formula  symmetry  system  theory  remark  result
Hf$_{2}$PdN  R3m  -  BLYP  -  electronic DOS in a window of about ±0.2 eV centered on the Fermi energy 0.697 states/eV per atom; Fermi-surface average of v$_{F}$ 2.720 10⁵ m/s
Ti2PtS4Se2  P3m1  -  rSCAN  -  electronic DOS in a window of about ±0.2 eV centered on the Fermi energy 0.136 states/eV per atom
ReFe$_{2}$In  Fm$\bar{3}$m  in the MnFe$_{2}$In lattice  DFT-r2SCAN  doubtful  electronic DOS in a window of about ±0.2 eV centered on the Fermi energy 1.424 states/eV per atom; Fermi-surface average of v$_{F}$ 1.547 10⁵ m/s; degree of spin polarisation around E$_{F}$ -33.23 %; largest on-site spin moment 2.804 μ_B
ZrTa2C  Cmmm  +2% biaxial strain in the (001) plane, other dimensions held  DFT-r2SCAN  -  electronic DOS in a window of about ±0.2 eV centered on the Fermi energy 0.590 states/eV per atom; Fermi-surface average of v$_{F}$ 3.635 10⁵ m/s; elastic strain energy 18.62 meV per atom; mean in-plane stress σ$_{∥}$ (positive = tensile) 8.709 GPa
Ti$_{2}$NbCu$_{6}$  P6/mmm  -  optB88-vdW  -  electronic DOS in a window of about ±0.2 eV centered on the Fermi energy 0.581 states/eV per atom
B2 YZn  Pm-3m  -  DFT (LDA)  -  electronic DOS in a window of about ±0.2 eV centered on the Fermi energy 1.183 states/eV per atom; Fermi-surface average of v$_{F}$ 2.733 10⁵ m/s
1T-silicon ditelluride  -  ε_[11$\bar{2}$0] = -1%, uniaxial  HSE06+D3(BJ)  -  electronic DOS in a window of about ±0.2 eV centered on the Fermi energy 0.303 states/eV per atom; Fermi-surface average of v$_{F}$ 5.809 10⁵ m/s; elastic strain energy 0.234 meV per atom; axial stress under uniaxial loading (tensile positive) -0.489 GPa
LaPtIn$_{3}$  I4mm  (001)-plane biaxial strain: +1%  DFT-r2SCAN  -  electronic DOS in a window of about ±0.2 eV centered on the Fermi energy 0.457 states/eV per atom; elastic strain energy -0.054 meV per atom; mean in-plane stress σ$_{∥}$ (positive = tensile) -0.040 GPa
SrLa2Hg3  P4/mmm  +1.5% shear strain between [100] and [001]  vdW-DF2  -  electronic DOS in a window of about ±0.2 eV centered on the Fermi energy 0.995 states/eV per atom; elastic strain energy 0.471 meV per atom; shear component of the stress tensor 0.329 GPa
BaZnCd$_{3}$  I4mm  in the BaZnIn$_{3}$ lattice  DFT-HSE06  -  electronic DOS in a window of about ±0.2 eV centered on the Fermi energy 0.631 states/eV per atom
Ti$_{2}$Mo$_{2}$N$_{3}$  I4/mmm  -  vdW-DF-cx  -  electronic DOS in a window of about ±0.2 eV centered on the Fermi energy 0.390 states/eV per atom
Mg$_{2}$Sc$_{2}$Pd  I4/mmm  -  DFT-PBEsol  -  electronic DOS in a window of about ±0.2 eV centered on the Fermi energy 0.702 states/eV per atom; Hill shear modulus 32.17 GPa; Hill Young's modulus E$_{H}$ 81.58 GPa; elastic stiffness c11 97.70 GPa; elastic stiffness c12 47.17 GPa; elastic stiffness c13 43.60 GPa
LaPdGe  P6$_{3}$/mmc  -  DFT (LDA)  -  electronic DOS in a window of about ±0.2 eV centered on the Fermi energy 0.984 states/eV per atom
Y$_{3}$Hg$_{2}$Ga  P4/mmm  -  DFT-PBEsol  -  electronic DOS in a window of about ±0.2 eV centered on the Fermi energy 0.925 states/eV per atom; Hill shear modulus 30.56 GPa; Hill Young's modulus E$_{H}$ 80.48 GPa; elastic stiffness c11 96.66 GPa; elastic stiffness c12 59.04 GPa; elastic stiffness c13 62.94 GPa
CaPdZnGa  R3m  -  DFT-HSE06  -  electronic DOS in a window of about ±0.2 eV centered on the Fermi energy 0.415 states/eV per atom; Fermi-surface average of v$_{F}$ 7.174 10⁵ m/s
Tl$_{2}$MoCl$_{6}$  Fm$\bar{3}$m  -  MS2  -  electronic DOS in a window of about ±0.2 eV centered on the Fermi energy 0.635 states/eV per atom; degree of spin polarisation around E$_{F}$ 100 %; largest on-site spin moment 1.764 μ_B
Ru$_{2}$HfGe$_{2}$  I4/mmm  in the Co$_{2}$HfGe$_{2}$ lattice  WC  -  electronic DOS in a window of about ±0.2 eV centered on the Fermi energy 0.703 states/eV per atom
Ba$_{3}$PtN  Pm$\bar{3}$m  -  LAK  -  electronic DOS in a window of about ±0.2 eV centered on the Fermi energy 0.478 states/eV per atom
Co2NbSi2  I4/mmm  +2.4% biaxial strain in the (100) plane, other dimensions held  DFT-r2SCAN  -  electronic DOS in a window of about ±0.2 eV centered on the Fermi energy 0.475 states/eV per atom; elastic strain energy 22.20 meV per atom; mean in-plane stress σ$_{∥}$ (positive = tensile) 11.12 GPa
Zr$_{2}$CrMn$_{2}$Fe  C2/m  -  DFT-r2SCAN  doubtful  electronic DOS in a window of about ±0.2 eV centered on the Fermi energy 0.654 states/eV per atom; degree of spin polarisation around E$_{F}$ 34.82 %; largest on-site spin moment 3.059 μ_B
Ti$_{2}$Mo  Cmcm  -  DFT-r2SCAN  -  electronic DOS in a window of about ±0.2 eV centered on the Fermi energy 1.194 states/eV per atom
In$_{3}$BN$_{2}$P$_{2}$  P$\bar{4}$m2  (001)-plane biaxial strain: -0.75%  DFT-r2SCAN  -  electronic DOS in a window of about ±0.2 eV centered on the Fermi energy 0.104 states/eV per atom; elastic strain energy 0.994 meV per atom; mean in-plane stress σ$_{∥}$ (positive = tensile) -1.216 GPa
Si$_{5}$CGe$_{4}$  I$\bar{4}$m2  applied [110]–[001] shear of +2.4%  DFT (LDA)  -  electronic DOS in a window of about ±0.2 eV centered on the Fermi energy 0.068 states/eV per atom
Zr$_{2}$RuZn$_{2}$  I4/mmm  -  BEEF-vdW  -  electronic DOS in a window of about ±0.2 eV centered on the Fermi energy 0.811 states/eV per atom